DFT results

Crystal; Case; Method; Remark; Result
ZrO2:(Y,W) in the polar Pca2₁ phase, on 12.5% and 6.25% of cation sites respectively; zero pressure, one Zr26Y4W2O64 SQS; r2SCAN+rVV10; -; "εr^S (static, mean) 26.2; static relative permittivity εr along the long axis a at constant strain 21.5; static dielectric tensor component ε22 at constant strain 28.9; static k value along the polar c axis at fixed strain 28.2"
a (111) superlattice of rock-salt SrO and BaO; 1 and 1 cation planes in turn, stress-free, space group R-3m, pseudocubic axes a ≤ b ≤ c, single domain at 0 K and fixed strain; LDA; not checked against measurements; "directionally averaged static relative permittivity εr 33.7; cross-plane static dielectric constant κ 32.5; a-axis static dielectric constant 33.7; total (electronic + ionic) dielectric constant along b 33.7; static k value in the c direction 33.7"
polar orthorhombic (Pca21) HfO2 with Sc on 3.12% of the cation sites and F on 1.56% of the anion sites; stress-free, one quasi-random Hf31ScO63F cell; r²SCAN; -; "εr^S (static, mean) 21.4; static relative permittivity εr along the long axis a at constant strain 19.0; static dielectric tensor component ε22 at constant strain 23.1; static k value along the polar c axis at fixed strain 21.9"
rutile TiO2; (001)-oriented film under +2% biaxial strain, space group I-4, axes of the ideal rutile cell with a ≤ b, single domain, 0 K, constant strain; r2SCAN+rVV10 with PBEsol's Born charges and ε∞; "this method missed its lab check; its symmetry isn't settled; undoped rutile TiO2 comes out much too soft"; "directionally averaged static relative permittivity εr 194; static dielectric constant perpendicular to the film 280; a-axis static dielectric constant 151; total (electronic + ionic) dielectric constant along b 151; static k value in the c direction 280"
P21/c HfO2 with 50% of the cations replaced by Zr; zero pressure, one Hf16Zr16O64 SQS; r²SCAN; -; "εr^S (static, mean) 18.8; smallest principal component of the clamped static dielectric tensor 15.5; intermediate principal value of the clamped static dielectric tensor 19.6; highest principal static relative permittivity at constant strain 21.4"
monoclinic (P21/c) ZrO2 with Al on 6.25% and Si on 3.12% of cation sites and compensating vacancies on 1.56% of O sites; zero pressure, one Zr29Al2SiO63 SQS; r2SCAN+rVV10; the monoclinic phase is strongly distorted; "εr^S (static, mean) 19.0; smallest principal component of the clamped static dielectric tensor 16.4; intermediate principal value of the clamped static dielectric tensor 18.8; highest principal static relative permittivity at constant strain 21.6"
HfO2:(La,Nb) in the polar Pca2₁ phase, on 12.5% and 12.5% of cation sites respectively; zero pressure, one Hf24La4Nb4O64 SQS; PBEsol; -; "εr^S (static, mean) 30.7; static relative permittivity εr along the long axis a at constant strain 24.0; static dielectric tensor component ε22 at constant strain 31.1; static k value along the polar c axis at fixed strain 37.0"
tetragonal (P42/nmc) ZrO2 co-doped with Y on 6.25% and Ce on 3.12% of the cation sites, with compensating vacancies on 1.56% of the O sites; zero pressure, one Zr29Y2CeO63 SQS; LDA; the same calculation in r2SCAN+rVV10 missed its lab check; "εr^S (static, mean) 35.3; smallest principal component of the clamped static dielectric tensor 25.1; intermediate principal value of the clamped static dielectric tensor 36.7; highest principal static relative permittivity at constant strain 44.0"
strontium-doped ZrO2 in the polar Pca2_1 phase, Sr on 3.12% of cation sites with compensating V_O on 1.56% of O sites; (001)-oriented film at +3% biaxial strain, single Zr31SrO63 special quasirandom structure; r2SCAN+rVV10; not checked against measurements; "εr^S (static, mean) 29.7; out-of-plane static dielectric constant at fixed strain 31.9; average high-frequency dielectric constant ε∞ 4.96; static relative permittivity εr along the long axis a at constant strain 22.8; static dielectric tensor component ε22 at constant strain 34.4; static k value along the polar c axis at fixed strain 31.9"
tetragonal (P42/nmc) HfO2:Al with Al at a cation-site fraction of 12.5% and compensating V_O at an O-site fraction of 3.12%; zero pressure, one Hf28Al4O62 SQS; r2SCAN+rVV10; "this method missed its lab check; the tetragonal cell is distorted, and is tetragonal only on average"; "εr^S (static, mean) 32.1; smallest principal component of the clamped static dielectric tensor 19.3; intermediate principal value of the clamped static dielectric tensor 29.3; highest principal static relative permittivity at constant strain 47.7"
HfO2 in the polar orthorhombic phase (space group Pca2_1, No. 29) with uncompensated V_O on 4.69% of O sites; no applied stress or strain, modeled with a Hf32O61 cell; PBEsol; not checked against measurements; "εr^S (static, mean) 22.8; average high-frequency dielectric constant ε∞ 5.83; static relative permittivity εr along the long axis a at constant strain 20.8; static dielectric tensor component ε22 at constant strain 25.0; static k value along the polar c axis at fixed strain 22.4"
tetragonal (P42/nmc) ZrO2 with Y on 6.25% of the cation sites and compensating vacancies on 1.56% of the O sites; clamped to the polar phase's (111) plane at -2% biaxial strain, in its own lowest orientation, one quasi-random Zr30Y2O63 cell; LDA; the same calculation in r2SCAN+rVV10 missed its lab check; "εr^S (static, mean) 35.3; static ε^S33 in the film frame, fourfold axis at ~55° to the film normal 42.2; smallest principal component of the clamped static dielectric tensor 23.3; intermediate principal value of the clamped static dielectric tensor 32.9; highest principal static relative permittivity at constant strain 49.7"
monoclinic (P21/c) HfO2 with Ce on 12.5% of the cation sites, with the dopants filling adjacent cation planes in turn, normal to the polar phase's a axis; stress-free, Hf28Ce4O64 cell; HSE06; -; "εr^S (static, mean) 18.7; smallest principal component of the clamped static dielectric tensor 15.9; intermediate principal value of the clamped static dielectric tensor 19.1; highest principal static relative permittivity at constant strain 21.0"
P21/c monoclinic phase of ZrO2 with Sc dopants at 6.25% of cation sites and charge-neutralizing O vacancies at 1.56% of sites; εxx = εyy = 0% referred to the polar phase's (001) plane, this phase's own lowest-energy orientation, one SQS realization, Zr30Sc2O63; r²SCAN; not checked against measurements; "εr^S (static, mean) 19.8; ε⊥ at constant strain (long axis ∥ film normal, twofold axis in the film plane) 16.8; average high-frequency dielectric constant ε∞ 4.82; smallest principal component of the clamped static dielectric tensor 16.6; intermediate principal value of the clamped static dielectric tensor 21.4; highest principal static relative permittivity at constant strain 21.5"
P42/nmc-phase ZrO2 whose cation sites are 12.5% Ga and whose anion sites are 6.25% F; zero pressure, one Zr28Ga4O60F4 SQS; HSE06; "the same calculation in r2SCAN+rVV10 missed its lab check; the tetragonal cell is distorted, and is tetragonal only on average"; "εr^S (static, mean) 31.7; smallest principal component of the clamped static dielectric tensor 18.1; intermediate principal value of the clamped static dielectric tensor 36.8; highest principal static relative permittivity at constant strain 40.2"
monoclinic (P21/c) Hf0.5Zr0.5O2 with Y on 12.5% and Ce on 6.25% of cation sites and compensating vacancies on 3.12% of O sites; zero pressure, one Hf13Zr13Y4Ce2O62 SQS; r2SCAN+rVV10; the monoclinic phase is strongly distorted; "εr^S (static, mean) 19.4; smallest principal component of the clamped static dielectric tensor 18.0; intermediate principal value of the clamped static dielectric tensor 18.9; highest principal static relative permittivity at constant strain 21.4"
polar orthorhombic (Pca21) HfO2 with Ce on 9.38% of the cation sites; stress-free, one quasi-random Hf29Ce3O64 cell; PBEsol; -; "εr^S (static, mean) 24.4; static relative permittivity εr along the long axis a at constant strain 21.5; static dielectric tensor component ε22 at constant strain 26.4; static k value along the polar c axis at fixed strain 25.2"
Ce-alloyed polar Pca2₁ Hf0.5Zr0.5O2 with Ce on 12.5% of cation sites; (111)-oriented film at -2% biaxial strain, single Hf14Zr14Ce4O64 special quasirandom structure; PBEsol; not checked against measurements; "εr^S (static, mean) 26.5; out-of-plane static dielectric constant at fixed strain 27.7; average high-frequency dielectric constant ε∞ 5.67; static relative permittivity εr along the long axis a at constant strain 22.5; static dielectric tensor component ε22 at constant strain 27.5; static k value along the polar c axis at fixed strain 29.4"
monoclinic (P21/c) ZrO2; clamped to the polar phase's (101) plane at +2% biaxial strain, in its own lowest orientation; r²SCAN; not checked against measurements; "εr^S (static, mean) 20.6; static permittivity normal to the film (at fixed strain, with its long axis at about 45° to the film's normal, its twofold axis in the film's plane and the normal within its obtuse angle) 22.4; average high-frequency dielectric constant ε∞ 5.00; smallest principal component of the clamped static dielectric tensor 18.1; intermediate principal value of the clamped static dielectric tensor 20.6; highest principal static relative permittivity at constant strain 23.2"
N-doped m-HfO2 (P21/c), 3.12% of anion sites substituted, with 1.56% compensating O vacancies; no applied stress or strain, modeled with a Hf32O61N2 cell; r2SCAN+rVV10; -; "εr^S (static, mean) 17.3; smallest principal component of the clamped static dielectric tensor 14.6; intermediate principal value of the clamped static dielectric tensor 18.1; highest principal static relative permittivity at constant strain 19.1"
tetragonal (P42/nmc) Hf0.5Zr0.5O2 with W on 6.25% of the cation sites and compensating vacancies on 3.12% of the cation sites; stress-free, one quasi-random Zr15Hf14W2O64 cell; PBEsol; "the same calculation in r2SCAN+rVV10 missed its lab check; the tetragonal cell is distorted, and is tetragonal only on average"; "εr^S (static, mean) 33.3; smallest principal component of the clamped static dielectric tensor 23.2; intermediate principal value of the clamped static dielectric tensor 34.7; highest principal static relative permittivity at constant strain 42.1"
perovskite SrZrO3; (001) film at -1% biaxial strain, space group P21/m, pseudocubic axes a ≤ b, single domain at 0 K and fixed strain; LDA; not checked against measurements; "directionally averaged static relative permittivity εr 30.3; static dielectric constant perpendicular to the film 33.2; a-axis static dielectric constant 26.8; total (electronic + ionic) dielectric constant along b 30.9; static k value in the c direction 33.2"
P21/c monoclinic phase of ZrO2 with Ga dopants at 12.5% of cation sites and charge-neutralizing O vacancies at 3.12% of sites; εxx = εyy = +2% referred to the polar phase's (111) plane, this phase's own lowest-energy orientation, one SQS realization, Zr28Ga4O62; LDA; not checked against measurements; "εr^S (static, mean) 20.5; clamped static out-of-plane κ for a long axis about 55° and a 2-fold axis about 55° to the film normal, the normal lying in the obtuse angle 21.3; average high-frequency dielectric constant ε∞ 5.31; smallest principal component of the clamped static dielectric tensor 18.2; intermediate principal value of the clamped static dielectric tensor 21.1; highest principal static relative permittivity at constant strain 22.4"
BaTiO3 perovskite with 2 La on Ba sites and 1 barium vacancy per 8 f.u.; single-domain Cm phase, lowest-energy configuration sampled, clamped at its stress-free lattice, 0 K, pseudocubic axes ordered a ≤ b ≤ c; PBEsol; "the same calculation in r2SCAN+rVV10 missed its lab check; functionals disagree over twofold along one direction; functionals disagree on how polar it is; the cell is polar, so this may be a frozen ferroelectric's response"; "directionally averaged static relative permittivity εr 154; a-axis static dielectric constant 183; total (electronic + ionic) dielectric constant along b 139; static k value in the c direction 139"
tetragonal (P42/nmc) Hf0.5Zr0.5O2 with Ga on 6.25% of the cation sites and compensating vacancies on 1.56% of the O sites; clamped to the polar phase's (111) plane at 0% biaxial strain, in its own lowest orientation, one quasi-random Hf15Zr15Ga2O63 cell; LDA; "the same calculation in r2SCAN+rVV10 missed its lab check; linear only in small fields"; "εr^S (static, mean) 41.5; static ε^S33 in the film frame, fourfold axis at ~55° to the film normal 39.9; smallest principal component of the clamped static dielectric tensor 19.9; intermediate principal value of the clamped static dielectric tensor 52.1; highest principal static relative permittivity at constant strain 52.6"
P21/c monoclinic HfO2 doped with Si on 12.5% of cation sites, dopants filling adjacent cation planes in turn, planes normal to b of the polar phase; no applied stress or strain, modeled with a Hf28Si4O64 cell; LDA; -; "εr^S (static, mean) 18.1; smallest principal component of the clamped static dielectric tensor 15.4; intermediate principal value of the clamped static dielectric tensor 17.3; highest principal static relative permittivity at constant strain 21.6"
polar orthorhombic ZrO2 (No. 29) with Sr on 6.25% of cation sites, filling adjacent cation planes perpendicular to the b axis one after another, and compensating vacancies on 3.12% of O sites; no applied stress or strain, modeled with a Zr30Sr2O62 cell; r²SCAN; -; "εr^S (static, mean) 26.3; static relative permittivity εr along the long axis a at constant strain 23.8; static dielectric tensor component ε22 at constant strain 26.7; static k value along the polar c axis at fixed strain 28.3"
Zr-doped o-HfO2 (Pca2₁) at 75% of the cation sites, with the dopants layered in successive adjacent cation planes perpendicular to b; no applied stress or strain, modeled with a Zr24Hf8O64 cell; LDA; -; "εr^S (static, mean) 23.6; static relative permittivity εr along the long axis a at constant strain 20.7; static dielectric tensor component ε22 at constant strain 25.9; static k value along the polar c axis at fixed strain 24.3"
V-doped monoclinic ZrO2 (P21/c) with 12.5% of cation sites doped and charge-compensating cation vacancies on 3.12% of cation sites; zero pressure, one Zr27V4O64 SQS; r2SCAN+rVV10; -; "εr^S (static, mean) 21.6; smallest principal component of the clamped static dielectric tensor 17.7; intermediate principal value of the clamped static dielectric tensor 22.8; highest principal static relative permittivity at constant strain 24.3"
polar orthorhombic (Pca21) Hf0.5Zr0.5O2 with Gd on 12.5% of the cation sites, Ti on 6.25% of the cation sites and compensating vacancies on 3.12% of the O sites; stress-free, one quasi-random Hf13Zr13Gd4Ti2O62 cell; r²SCAN; the polar phase is strongly distorted; "εr^S (static, mean) 25.5; static relative permittivity εr along the long axis a at constant strain 22.0; static dielectric tensor component ε22 at constant strain 26.6; static k value along the polar c axis at fixed strain 27.8"
Ruddlesden-Popper-type Sr2TiO4 with calcium substituting for 1 of the strontium atoms in 4 formula units; stress-free, space group Cm, the ideal Ruddlesden-Popper cell's axes a ≤ b, single domain at 0 K and fixed strain; PBEsol; "the same calculation in r2SCAN+rVV10 missed its lab check; the cell is polar, so this may be a frozen ferroelectric's response"; "directionally averaged static relative permittivity εr 59.9; a-axis static dielectric constant 84.5; total (electronic + ionic) dielectric constant along b 74.4; static k value in the c direction 20.8"
monoclinic (P21/c) Hf0.5Zr0.5O2 with Al on 3.12% and Y on 3.12% of cation sites and compensating vacancies on 1.56% of O sites; zero pressure, one Hf15Zr15AlYO63 SQS; r²SCAN; -; "εr^S (static, mean) 18.8; smallest principal component of the clamped static dielectric tensor 16.0; intermediate principal value of the clamped static dielectric tensor 19.8; highest principal static relative permittivity at constant strain 20.6"